DFT results

Formula; Symmetry; Case; Method; Remark; Result
C5H4C2H5 adsorbate layer on the iridium (111) surface; -; surface cell area 1.61 nm²; rev-vdW-DF2; -; "work function Φ at 0.6 nm⁻² 4.85 eV; mean net charge per adsorbate from Bader analysis, coverage 0.6 per nm² -0.04 e; work function Φ at 1.2 nm⁻² 4.25 eV; mean net charge per adsorbate from Bader analysis, coverage 1.2 per nm² -0.12 e; work function Φ at 1.9 nm⁻² 3.85 eV; mean net charge per adsorbate from Bader analysis, coverage 1.9 per nm² -0.17 e"
alpha-Al2O3; -; vacancy–vacancy defect pair (V_O–V_O), charge -1, spin 1/2, about Ci symmetry, nucleus: Al with 5 O at 1.88 to 1.98 Å, 2.86 Å from the atom with the most spin, mean of 2 alike; HSE06; -; "spin-up minus spin-down electron count in the atom's Voronoi cell 0.025 electrons; PAW-sphere s spin population of the atom 0.004 electrons; p-orbital spin population in the atom's PAW sphere 0.003 electrons; d-orbital spin population in the atom's PAW sphere 0.002 electrons"
CrB-type ZrAl; Cmcm; -; PBEsol; not checked against measurements; "product of bulk resistivity and electron mean free path for current along a, with constant mean free path 7.23 ×10⁻¹⁶ Ω m²; ρ₀λ product along b (constant mean free path approximation) 22.0 ×10⁻¹⁶ Ω m²; c-axis ρ₀λ figure of merit in the constant-mean-free-path approximation 20.6 ×10⁻¹⁶ Ω m²; direction-averaged ρ₀λ product (constant mean free path approximation) 12.9 ×10⁻¹⁶ Ω m²"
hydroxylated monoclinic HfO2(-111) slab carrying 2.3 bridging and 2.3 terminal OH groups per square nanometer; -; "band of the bend of OH bonded to two Hf (the highest in wavenumber of 5 such; one mode per cell) at the reacting site before the step O-H* + O-HfCl3* → (O)2HfCl2* + HCl (earlier: HfCl4 binds at O-H and loses Cl as HCl), cell area 1.3 nm²"; r2SCAN+rVV10; such values missed their lab check in r2SCAN+rVV10; "ν̃_harm 1093 cm^-1; harmonic frequency ω of the deuterated analog (D for H) 791 cm^-1"
rutile SnO2; P42/mnm; B on Sn's site, charge -1, B relaxed off the site, like an interstitial beside a vacancy, no free-carrier scattering, averaged over directions; r2SCAN + T-matrix and Boltzmann transport; "this method missed its lab check on dopants that give free carriers; the defect's scattering is probably a little low"; "lattice thermal conductivity at 300 K for a defect concentration of 1 × 10¹⁷ cm⁻³ 47.1 W/m-K; lattice thermal conductivity (LTC) with 1 × 10^18 defects/cm^3 at T = 300 K 46.6 W/m-K; phononic thermal conductivity at 300 K with 1 × 10¹⁹ defects per cubic centimetre 42.9 W/m-K; κ_L at 300 K with 1 × 10²⁰ defects/cm³ 27.4 W/m-K; κ_lat(300 K) at a defect concentration of 1×10²¹ cm⁻³ 10.9 W/m-K"
gaseous ZnH(NHtBu); -; name: (tert-butylamido)hydridozinc; ωB97X-D3(BJ); -; "Zn Hirshfeld charge 0.41 e; Hirshfeld partial charge on the terminal hydrogen bound to the central zinc -0.17 e; Hirshfeld charge on the tert-butylamido ligand -0.25 e"
bare Mo(110) slab; -; (1-ethyl-1,4-cyclohexadiene)(ethylbenzene)ruthenium adsorbed, 1.12 nm² supercell; transition-state theory on rev-vdW-DF2//r2SCAN+rVV10; "this method missed its lab check on desorption; crowded by its periodic images; the adsorbed molecule has a nearly broken bond"; "Arrhenius desorption activation energy of the intact molecule at 250 °C 4.21 eV; log10 of the molecular desorption rate constant in s⁻¹ at 150 °C -31.7; log10 of the molecular desorption rate constant in s⁻¹ at 250 °C -22.1; log10 of the molecular desorption rate constant in s⁻¹ at 350 °C -15.6; log10 of the molecular desorption rate constant in s⁻¹ at 450 °C -10.9"
GaN (P63mc) with Mg on 6.25% of the Ga sites (2.7×10²¹ cm⁻³); -; periodic array of neutral dopants, at the undoped r2SCAN lattice, no spin-orbit coupling; HSE06 on r2SCAN geometries; not checked against measurements; "Mg contribution to the conduction band minimum 0.5 %; spin splitting at the bottom of the conduction band (E_minority − E_majority) 0.027 eV"
Co–NO bond cleavage in adsorbed Co(NO), giving Co* + NO*, on Co/Si-terminated CoSi(100); -; -; r2SCAN+rVV10//rev-vdW-DF2; "this method puts whole depositions too far uphill; the energy of spin polarization is rev-vdW-DF2's; the slab's lower magnetic state isn't used"; energy of reaction with all species adsorbed separately 0.69 eV
monolayer MoTe2 with an adsorbed W_6 cluster; -; most stable three-dimensional or standing geometry; r2SCAN+rVV10; the program warned about an electronic state; "shortest W-W distance in the cluster 2.47 angstrom; closest contact with a surface Te atom 2.68 angstrom; Q_Bader of the cluster 0.96 e; cluster-projected net spin moment, Hirshfeld scheme 1.8 μB; adhesion energy from a single-point free-cluster reference at the supported geometry (positive if bound) 5.32 eV"
non-crystalline In2O3; -; "O atom (bonded to 4 In; 3.56 Å from the defect) at interstitial H (charge -1; as H on metal; nearest metals In at 1.9 Å, In at 1.9 Å, In at 2.7 Å, In at 2.7 Å and In at 3.4 Å)"; r²SCAN; "not checked against measurements; a learned potential made the glass; usually not the lowest form at this charge; includes a lasting rearrangement of the glass; without the cell's charged background, about 0.2 eV higher per unit of positive charge; with the core hole its sign may differ"; "initial-state ΔBE(O 1s) vs. the O mean in the defect-free film -0.05 eV; ΔE_B(O 1s, initial state) with respect to the same site in the defect-free cell 0.03 eV"
vapor-phase oxidative addition (OA) step RhCl(CO)2 + CH3CH2I → Rh(C2H5)ClI(CO)2; -; -; ωB97X-D3(BJ); -; "activation entropy at 298 K and 1 bar relative to the separated reactants on the singlet surface -180.5 J/(mol K); ZPE contribution to ΔH‡ relative to the separated reactants on the singlet surface -0.4 kJ mol⁻¹"